cubic copper [Fm3̄m], (111) cleavage through a layer of substitutional S on Cu sites, S coverage of the plane 18.09 atoms nm⁻² or 1 per primitive 1×1 cell, no net cell charge, cleavage through a 2.06 Å interlayer gap
functional: r2SCAN meta-GGA
remark: this method missed its lab check
segregation energy per S atom from the bulk to the relaxed fracture surface (negative for an embrittler): -0.76 eV
relative shift of the relaxed separation work from the pure-crystal value: -70.5 %